DFT results

## ordered Sn$_{0.0625}$Si$_{0.4375}$Ge$_{0.5}$ [Pmm2, #25], Pb$_{Si}$ center (site 4 of 5), 1/14 substitution
GFN1-xTB (tight binding) results
computed widest gap in the density of states around E$_F$: 0.239 eV
computed E$_{gap}$ (HOMO-LUMO): 0.239 eV

## Ba$_2$RuInO$_6$ [Fm$\bar{3}$m, #225], Cl$_{O}$ center, 1/18 substitution
vdW-DF2 results
remark: not the ground state; doubtful: it includes the strain energy of another functional's geometry
substitutional energy: 2.1 eV

## TiNbSn$_4$ [I4/mcm, #140], Nb$_{Sn}^{×}$ center, 24-atom simulation cell
DFT-r2SCAN results
mean radial displacement of the defect's first coordination shell (positive outward): -0.043 angstrom
maximum host-atom displacement: 0.470 angstrom

## InAl$_5$AsSb$_5$ [P3m1, #156], Cd$_{Al}$ center (site 1 of 5), 1/20 substitution
r2SCAN+rVV10 results
remark: doubtful
total spin moment per cell: 0.372 Bohr magnetons
highest spin moment of any atom: 0.050 Bohr magnetons

## CrAu$_6$In [P4/mmm, #123], Cr$_{In}^{×}$ center, 32-atom cell, μ$_i$ = μ$_i$(pure element)
OFR2 results
remark: not the ground state; doubtful: it includes the strain energy of another functional's geometry
formation energy E$_f$: 0.7 eV

## Zr$_3$TaAl$_2$C$_2$ [Cm, #8]
SevenNet-0 (machine-learned potential) results
volume per atom: 17 A^3/atom

## Y$_3$Co$_2$Ni [P4/mmm, #123]
DFT-r2SCAN results
volume per atom: 19 A^3/atom

## ScMnRuSi$_2$(100) surface [I$\bar{4}$m2, #119], film thickness 5.8 Å
DFT-HSE06 results
computed energy gap: 0.0 eV